Simulation summary

ScMnGe (P4/nmm), Cr substituting for Mn, 1 in 8 by LDA+SOC → density of electronic states g(E) within roughly 0.4 eV on either side of the Fermi level 0.914 states/eV per atom, net magnetic moment of the simulation cell (spin only) 13.19 Bohr magnetons, max. atomic spin moment ms 1.999 Bohr magnetons, largest single-atom μ_orb (magnitude) 0.019 Bohr magnetons